When Al8Cu4Rh3Co in Imm2 (+1.5% (001) biaxial strain, out-of-plane dimension fixed) is calculated with r2SCAN, the average nearest-neighbor distance is 2.533 Å, the minimum first-shell coordination distance d_min of Cu is 2.532 Å and the longest Cu–neighbour distance in the first coordination sphere is 2.925 Å.

When Pb5CdSe3Te3 in P3m1 (on the lattice of Pb5ZnSe3Te3) is calculated with HSE06, the average nearest-neighbor distance is 3.091 Å and the average nearest-neighbor distance at the 6-coordinate Cd site is 2.993 Å.

When Ni5Al6 in Immm (+2% biaxial strain in the (001) plane, other dimensions held) is calculated with r2SCAN, the average nearest-neighbor distance is 2.472 Å, the minimum first-shell coordination distance d_min of Ni is 2.453 Å and the longest Ni–neighbour distance in the first coordination sphere is 2.939 Å.

We ran r2SCAN on AlNiLa in C2/m (shear strain of +2.25% between the [010] and [100] directions) and found that its average nearest-neighbor distance is 2.518 Å, its minimum first-shell coordination distance d_min of Ni is 2.452 Å and its longest Ni–neighbour distance in the first coordination sphere is 2.804 Å.

When TiCdK2O4 in I-4 (shear strain of +3.38% between the [001] and [110] directions) is calculated with r2SCAN, the average nearest-neighbor distance is 2.085 Å, the minimum first-shell coordination distance d_min of O is 1.821 Å and the longest O–neighbour distance in the first coordination sphere is 1.829 Å.

When AlGa4N2As3 in R3m (+2% (0001) biaxial strain, out-of-plane dimension fixed) is calculated with r2SCAN, the average nearest-neighbor distance is 2.189 Å, the minimum first-shell coordination distance d_min of N is 1.954 Å and the longest N–neighbour distance in the first coordination sphere is 2.226 Å.

When polar orthorhombic ZrO2 (shear strain of +4.5% between the [010] and [100] directions) is calculated with HSE06, the average nearest-neighbor distance is 2.058 Å, the minimum first-shell coordination distance d_min of Zr is 2.021 Å and the longest Zr–neighbour distance in the first coordination sphere is 2.302 Å.

We ran r2SCAN on GaInZn2MgO6 in Pm (+1.5% (001) biaxial strain, out-of-plane dimension fixed) and found that its average nearest-neighbor distance is 1.984 Å, its minimum first-shell coordination distance d_min of In is 2.021 Å and its longest In–neighbour distance in the first coordination sphere is 2.261 Å.

We ran PBEsol on Ga2Fe5Si in I4/mmm (+1.5% (001) biaxial strain, out-of-plane dimension fixed) and found that its average nearest-neighbor distance is 2.417 Å, its minimum first-shell coordination distance d_min of Si is 2.397 Å and its longest Si–neighbour distance in the first coordination sphere is 2.397 Å.

We ran PBEsol on CuSeO3 in P21/m (lattice parameters set to AgSeO3 values) and found that its average nearest-neighbor distance is 1.865 Å and its mean radius of the first coordination shell around the copper site is 2.205 Å.

When FeGaCu2O4 in P-6m2 (shear strain of +1.5% between the [1-100] and [0001] directions) is calculated with HSE06, the average nearest-neighbor distance is 1.886 Å, the minimum first-shell coordination distance d_min of Fe is 2.021 Å and the longest Fe–neighbour distance in the first coordination sphere is 2.024 Å.

We ran r2SCAN on In8Al2P8BiSb in Pm (lattice parameters set to In8Al2As8BiSb values) and found that its average nearest-neighbor distance is 2.589 Å and its average nearest-neighbor distance at the 4-coordinate P site is 2.629 Å.

When Pt3Y2Ca in P4/mmm (lattice parameters set to CaSc2Pt3 values) is calculated with r2SCAN, the average nearest-neighbor distance is 2.884 Å and the average nearest-neighbor distance at the 8-coordinate Y site is 2.891 Å.

When rutile VO2 (uniaxial [110] strain of +3%, laterally clamped) is calculated with r2SCAN, the average nearest-neighbor distance is 1.918 Å, the minimum first-shell coordination distance d_min of O is 1.909 Å and the longest O–neighbour distance in the first coordination sphere is 2.004 Å.

We ran PBEsol on Hf2MnIr2NiAl2 in P-4m2 (on the lattice of Ti2MnIr2NiAl2) and found that its average nearest-neighbor distance is 2.572 Å and its average nearest-neighbor distance at the 8-coordinate Hf site is 2.579 Å.

We ran HSE06+D3 on La2Y2O4I3Br in I4mm (on the lattice of La2Bi2O4I3Br) and found that its average nearest-neighbor distance is 2.659 Å and its average nearest-neighbor distance at the 4-coordinate Y site is 2.266 Å.